{"compound": "m-Hf0.5Zr0.5O2 (011) slab in vacuum (P21/c, 8 cation layers)", "system": "Hf and Zr on alternating planes, each surface covered with 1 NH3 per 38 Å² cell", "method": "r²SCAN+rVV10", "remark": "not checked against measurements; sensitive to the arrangement of H", "spacing between cation layers 1 and 2 (counted from the face with the higher vacuum level) [Å]": 1.409, "spacing between cation layers 2 and 3 (counted from the face with the higher vacuum level) [Å]": 2.203, "spacing between cation layers 3 and 4 (counted from the face with the higher vacuum level) [Å]": 1.517, "spacing between cation layers 4 and 5 (counted from the face with the higher vacuum level) [Å]": 2.162, "spacing between cation layers 5 and 6 (counted from the face with the higher vacuum level) [Å]": 1.516, "spacing between cation layers 6 and 7 (counted from the face with the higher vacuum level) [Å]": 2.205}